DFT results

We ran PET-OMAD-S (machine-learned potential) on rhombohedral tantalum tungsten boride TaW2B6 [R-3m] (remark: doubtful: the cell and its end members may not have kept one structure) and found that its mixing enthalpy with respect to P6/mmm TaB2 and P6/mmm WB2 is -1.249 meV/atom.